DFT results

| Compound | Space group | System | Method | Remark | Result |
|---|---|---|---|---|---|
| HfNb$_{2}$Ni$_{4}$Si$_{8}$Ta | I4mm | - | MACE-MPA-0 (machine-learned potential) | - | transverse speed of sound in a polycrystal 3.641 km/s; elastic Debye temperature 497.3 K |
| Ba4BO7 | P1 | close pair | r²SCAN+D4 | - | calculated widest gap near the Fermi level 1.677 eV; calculated gap between filled and empty levels 0.316 eV |
| C$_{2}$InMgZr$_{4}$ | P-6m2 | - | MVS | - | density of states within about 0.4 eV of the Fermi level 0.473 states/eV per atom |
| Al$_{3}$CoRu$_{2}$ | P4/mmm | (101) face, thickness t = 11.1 Å | hybrid DFT (HSE06) | - | calculated band gap 0.0 eV |
| CoCu2 | P-6m2 | (11-20) surface, 4.9 Å film | DFT (r2SCAN) | - | work function 4.4 eV |
| lead metastannate | C2/m | (100) face, thickness t = 18.8 Å | DFT (PBEsol) | - | electron affinity 4.4 eV |
| Al$_{3}$Co$_{2}$Hf$_{3}$Rh | P-62m | - | DFT (r2SCAN) | - | volume 16 Å³ per atom |
| AgIn$_{3}$P$_{2}$Te$_{2}$ | P-4m2 | Ge-on-In substitution (next to 2 P and 2 Te), on 1 of 12 sublattice sites | SOGGA | doubtful: it includes the strain energy of another functional's geometry | substitution energy 1.0 eV |
| AgHg$_{2}$InS$_{4}$ | I-42m | Zn-on-Hg substitution, on 1 of 8 sublattice sites | hybrid DFT (HSE06) | - | calculated widest gap near the Fermi level 1.039 eV; calculated gap between filled and empty levels 1.039 eV |
| CsGdS$_{2}$ | R-3m | neutral Gd vacancy, supercell of 28 atoms | hybrid DFT (HSE06) | - | calculated widest gap near the Fermi level 2.581 eV; calculated gap between filled and empty levels 0.098 eV; net spin moment of the cell 39 μB; largest spin moment on one atom 7.016 μB |
| Ta3W3Mo2 | Immm | (010) surface, 11.3 Å film | DFT (r2SCAN) | - | work function 4.8 eV |
| AgNi$_{5}$Se$_{8}$ | I-4m2 | neutral Se-on-Ni antisite (4-fold site), supercell of 28 atoms | hybrid DFT (HSE06) | - | density of states within about 0.4 eV of the Fermi level 0.411 states/eV per atom |
| Ga$_{2}$InP$_{3}$ | C2 | neutral In-on-Ga antisite (site 2 of 2), supercell of 36 atoms | hybrid DFT (HSE06) | - | calculated widest gap near the Fermi level 2.165 eV; calculated gap between filled and empty levels 2.165 eV |
| tellurium trioxide | R-3c | Mn-on-Te substitution, dopant: Mn, 12.5% | r²SCAN+rVV10 | - | net spin moment of the cell 1 μB; largest spin moment on one atom 2.054 μB |
| Ca$_{2}$Pt$_{3}$RuSi$_{4}$ | P-4m2 | - | HISS | - | density of states within about 0.4 eV of the Fermi level 0.284 states/eV per atom |
| MgSc4ZnO8 | R3m | neutral O vacancy (next to 3 Sc and 1 Zn), 28-atom cell, from the pure elements | DFT-LDA | doubtful: it includes the strain energy of another functional's geometry | defect formation energy 6.4 eV |